DFT results

ωB97M-V/SMD//B3LYP-D4 with 12 explicit outer waters and a learned potential's vibrations gives the aqueous conversion of [ZnI(H2O)5]⁺ (octahedral, singlet) to [ZnI(H2O)4]⁺ (square pyramidal, singlet) (balanced with H2O(l)) (remark: not checked against measurements; unsure by about 10 kJ/mol) a standard ΔG at 25 °C of 8.0 kJ/mol.

r2SCAN ΔSCF on r2SCAN+rVV10 geometries predicts that a surface Ru atom (bonded to 12 Ru; 3.2 Å below the surface's top heavy atom; one of 16 alike) of Ru(0001) with one hcp-bound O atom per four top-layer Ru atoms (2×2 periodicity) has a Ru 3d5/2 core-electron binding energy (CEBE) from E_F on a scale anchored to one measured line of 280.20 eV, a XPS chemical shift of Ru 3d5/2 from the substrate component of 0.20 eV, a ΔBE_initial(Ru 3d5/2) vs. substrate peak of 0.21 eV and a final-state component of the Ru 3d5/2 CLS (referenced to the substrate line) of -0.01 eV.

HSE06 on r2SCAN+rVV10 geometries gives BaTiO3 perovskite (epitaxial (111) film, -2% in-plane biaxial strain, R3m symmetry) (remark: not checked against measurements) a calculated energy gap of 3.69 eV.

HSE06 hybrid DFT predicts that the chlorine interstitial in c-Si (most stable geometry for each charge state) has a shift of the defect formation energy on -1.5% hydrostatic volume change, q = +1, Fermi level pinned at the valence band maximum of 190 meV, a shift of the defect formation energy on +1.5% hydrostatic volume change, q = +1, Fermi level pinned at the valence band maximum of -186 meV, a formation energy shift for q = +1 at E_F = E_V under -2% in-plane biaxial strain on (001), energetically preferred orientation of 408 meV, a formation energy shift for q = +1 at E_F = E_V under +2% in-plane biaxial strain on (001), energetically preferred orientation of -149 meV, a ΔE_form (-1% strain, uniaxial stress ∥ [110], q = +1, E_F at VBM, most stable orientation) of 70 meV and a ΔE_form (+1% strain, uniaxial stress ∥ [110], q = +1, E_F at VBM, most stable orientation) of -111 meV.